Simulation summary

r2SCAN predicts that the hydrogen-tin pair (Hᵢ–Sn_Si) in silicon (charge -1, C3v symmetry, local vibrational mode: the 2nd highest of 2, a bend or wag of H across its bond to Si, 2-fold degenerate) has a vibrational frequency in the harmonic approximation of 775 cm⁻¹, a vibrational wavenumber in the harmonic approximation using a cell with 64 sites and a single k point of 806 cm⁻¹ and a harmonic frequency with the defect's H replaced by D of 559 cm⁻¹.
HSE06 at r2SCAN's lattice gives the hydrogen interstitial (Hᵢ) in gallium arsenide (charge +1, C3v symmetry, local vibrational mode: the highest of 2, mainly a stretch of As-H) (remark: rough, as the stretch pulls hard on its neighbours) a vibrational wavenumber in the harmonic approximation using a cell with 64 sites and a single k point of 2153 cm⁻¹.
PBEsol gives the band of the N-H stretch of NH bonded to Al and Hf (one mode per cell) at the reacting site after the step N-H* + Hf(NEtMe)4 → N-Hf(NEtMe)3* + HNEtMe on (NH₂ + H)/AlN(101̄0) at full coverage (one NH₂ atop each surface Al, one H atop each surface N) (0.9 nm² cell) (remark: the product may have lower forms) a vibrational frequency in the harmonic approximation of 3295 cm⁻¹.
r2SCAN+rVV10 predicts that a gain peak (mostly the antisymmetric N-H stretch of NH2 bonded to Hf and Si) in the infrared difference spectrum (after less before, reacting groups only, field normal to the surface, 20 cm-1 line width) of the step N-H* + HfCl4 → N-HfCl3* + HCl on α-cristobalite SiO2(101) with 4.9 NH2 per nm² (1.6 nm² cell) (remark: such values missed their lab check in r2SCAN+rVV10; one of several forms of this termination; the product may have lower forms) has a vibrational frequency in the harmonic approximation of 3476 cm⁻¹.
rev-vdW-DF2 predicts that the band of the rock of CH3 bonded to Si (the highest in wavenumber of 3 such; 3 modes per cell) at the reacting site after the step N-H* + SiMe3Cl → N-SiMe3* + HCl on β-Si3N4(0001) with 6.0 NH2 and 6.0 NH per nm² (1.5 nm² cell) (remark: such values missed their lab check in r2SCAN+rVV10; the product may have lower forms) has a harmonic band position averaged over modes with intensities as weights of 843 cm⁻¹.
HSE06 at r2SCAN's lattice gives the vacancy-nitrogen pair (v_Ga–N_O) in monoclinic gallium oxide (charge +4, at a 4-fold site of Ga and a 4-fold site of O, C1 but nearly Cs symmetry, local vibrational mode: the 3rd highest of 3, mostly of atoms other than the defect's N) (remark: its lab check passed, but had no case like this) a vibrational frequency in the harmonic approximation of 1147 cm⁻¹.
PBEsol gives the band of the bend of CH bonded to two C and Hf (the 2nd highest in wavenumber of 8 such; one mode per cell) at the reacting site after the step O-H* + Hf(MeCp)2Me(OMe) → O-Hf(MeCp)2(OMe)* + CH4 on hydroxylated (0001) surface of α-Al₂O₃ at a bridging OH coverage of 15.3 nm⁻² (1.4 nm² cell) (remark: such values missed their lab check in r2SCAN+rVV10; the product may have lower forms) a vibrational frequency in the harmonic approximation of 1205 cm⁻¹.
PBEsol gives the band of the antisymmetric Hf-O stretch of O bonded to three Hf (mixed with the skeletal bend at Hf bonded to seven O; one mode per cell) at the reacting site after the step HfCl4 → HfCl3* + Cl* on clean (1̄11) surface of HfO₂ in the monoclinic phase (1.3 nm² cell) (remark: such values missed their lab check in r2SCAN+rVV10; the product may have lower forms) a vibrational frequency in the harmonic approximation of 681 cm⁻¹.
rev-vdW-DF2 gives the band of the Mo-Cl stretch of Cl bonded to Mo and Ru (one mode per cell) at the reacting site after the step MoOCl4 → MoOCl3* + Cl* on clean Ru(0001) (1.0 nm² cell) (remark: such values missed their lab check in r2SCAN+rVV10; the product may have lower forms) a vibrational frequency in the harmonic approximation of 315 cm⁻¹.
rev-vdW-DF2 predicts that the band of the Si-Ge stretch of GeH3 bonded to Si (mixed with the motion of the slab's own bonds; one mode per cell) at the reacting site after the step GeH4(g) → GeH3* + H* (at the two atoms of one dimer (bare Si and bare Si)) on clean Si0.75Ge0.25(001)-2×1 (2.4 nm² cell) (remark: the product may have lower forms) has a vibrational frequency in the harmonic approximation of 404 cm⁻¹.
RPBE at r2SCAN's lattice gives the hydrogen-nitrogen pair (Hᵢ–N_O) in hafnon (hafnium silicate) (charge +2, C1 symmetry, local vibrational mode: the 2nd highest of 4, a bend or wag of H across its bond to N) a vibrational frequency in the harmonic approximation of 1383 cm⁻¹.
r2SCAN+rVV10 gives the band of the skeletal bend at Ge bonded to two F and four O (mixed with the symmetric Ge-F stretch of F bonded to two Ge; 3 modes per cell) on fluorinated rutile GeO2(110), with 5.6 terminal F and 5.6 bridging F per nm² (1.1 nm² cell) (remark: such values missed their lab check in r2SCAN+rVV10) a harmonic band position averaged over modes with intensities as weights of 541 cm⁻¹.
PBEsol at r2SCAN's lattice gives Si on Hf's site next to interstitial O in HfZrO4 (Pc) (polar orthorhombic phase, Hf and Zr in alternate (001) planes, charge 0, C1 symmetry, local vibrational mode: the only one, mainly a stretch of O-O) (remark: its lab check passed, but had no case like this; the structure may be metastable in r2SCAN) a vibrational frequency in the harmonic approximation of 993 cm⁻¹.
PBEsol at r2SCAN's lattice predicts that the silicon-carbon pair (Si_C–C_Si) in 4H-silicon carbide (P6₃mc) (4H polytype, charge 0, Cs symmetry, local vibrational mode: the 2nd highest of 4, mostly of atoms other than the defect's C and Si, in a phonon gap) (remark: its lab check passed, but had no case like this) has a vibrational frequency in the harmonic approximation of 723 cm⁻¹.
rev-vdW-DF2 predicts that the band of the Ge-O stretch of OH bonded to Ge (one mode per cell) at the reacting site after the step O-H* + Hf(NEtMe)4 → O-Hf(NEtMe)3* + HNEtMe on fully passivated Ge(100)-2×1 with one OH on each dimer atom along one side of the row and one H on each along the other (1.3 nm² cell) (remark: the product may have lower forms) has a vibrational frequency in the harmonic approximation of 629 cm⁻¹.
ωB97X-D3(BJ) predicts that gaseous FeS2 (name: iron disulfide) (remark: a ground state's spin is unsure) has an ω_1 (harmonic, 4 modes in ascending order) of 64 cm⁻¹, an ω_2 (harmonic, 4 modes in ascending order) of 66 cm⁻¹, an ω_3 (harmonic, 4 modes in ascending order) of 320 cm⁻¹ and an ω_4 (harmonic, 4 modes in ascending order) of 470 cm⁻¹.